Simulation summary

ωB97X-D3(BJ) predicts that the gas-phase silylation Co(Me-amd)2 + SiH4 → Co(Me-amd)(SiH3) + HMe-amd (HMe-amd: N,N'-dimethylacetamidine, Me-amd: N,N'-dimethylacetamidinate) has a Co-Si distance (new bond, first product) of 2.41 Å, a MBO(Co–Si) for the new bond in the first product of 0.93, a partial atomic charge (Hirshfeld) on Co in product 1 of 0.36 e, a d(H–N) of the new bond in the second product of 1.00 Å and a MBO of the newly formed H–N bond in product 2 of 0.97.